First-principles data

Formula & System & Method & Remark & Absolute IR intensity A per cell (E-field perpendicular to the surface) [km/mol] \\
\hline
otherwise H-covered Si(001)-2×1 & band of the rock of GeH3 bonded to Ge (mixed with the rock of GeH3 bonded to Si; 2 modes per cell) at the reacting site after the step Ge2H6(g) → GeH3* + GeH3* (at neighbouring atoms of two dimers in one row (bare Si and bare Ge)), 2.4 nm² cell & DFT (PBEsol) & not checked against measurements; the product may have lower forms & 0.7 \\
amorphous SiO$_{2}$ surface carrying 4.1 × 10¹⁴ OH/cm² & band of the bend of OH bonded to Si (the 2nd highest in wavenumber of 3 such; one mode per cell) at the reacting site after the step O-H* + O-MoOCl3* → (O)2MoOCl2* + HCl (earlier: MoOCl4 binds at O-H and loses Cl as HCl), 1.5 nm² cell & rev-vdW-DF2 & not checked against measurements; one small patch, and a learned potential made the glass; the product may have lower forms & 25 \\
bare Ru(0001) & band of the antisymmetric stretch of H bonded to Ru and Si (mixed with the symmetric stretch of H bonded to Ru and Si; 2 modes per cell) at the reacting site after the step SiH3(NiPr2) → SiH3* + NiPr2*, 1.0 nm² cell & r2SCAN+rVV10 & not checked against measurements; the product may have lower forms & 3.1 \\
hydroxylated α-Al2O3(0001), with 15.3 bridging OH per nm² & band of the O-H stretch of hydrogen-bonded OH bonded to two Al (the 3rd highest in wavenumber of 4 such; one mode per cell) at the reacting site after the step O-H* + (O)2HfCl2* → (O)3HfCl* + HCl (earlier: HfCl4 binds at O-H and loses Cl as HCl, then the grafted group loses Cl as HCl to another O-H), 1.4 nm² cell & r2SCAN+rVV10 & not checked against measurements; the product may have lower forms & 0.7 \\